DFT results

The reaction HF(g) → HF(surface, split or whole) on diamond(111), with one H on each top C atom, after adsorbing 6.8 HF per nm² (surface unit cell of 0.88 nm²) was studied in RPA@PBEsol//r2SCAN+rVV10 (remark: r2SCAN+rVV10 missed its lab check on metals; a rebuilt layer, which a real surface needn't reach), where its average reaction energy from zero to this coverage equals 0.19 eV.